First-principles data

Within r²SCAN+rVV10, the cesium barium bismuth chloride CsBaBiCl6 [No. 163] is found to have an atomic volume of 38.4 Å3/atom.
Na4VO5H [No. 62] was studied in DFT-r2SCAN, where its atomic volume equals 12.4 Å3/atom.
Within DFT-r2SCAN, Ti2Cu2Au intermetallic [No. 127] is found to have an atomic volume of 14.7 Å3/atom.
C17H12Cl2N2O2S2 [No. 2] was studied in r²SCAN+rVV10, where its atomic volume equals 11.2 Å3/atom.
the gold tin sulfide AuSn2S [No. 166] was studied in DFT-r2SCAN, where its atomic volume equals 22.9 Å3/atom.
LiNb5O8 [P21/c] was studied in DFT-r2SCAN, where its atomic volume equals 13.4 Å3/atom.
Ba6PtS [R-3] was studied in DFT-r2SCAN, where its atomic volume equals 50.7 Å3/atom.
SrPtIn [Pnma] was studied in DFT-r2SCAN, where its atomic volume equals 24.5 Å3/atom.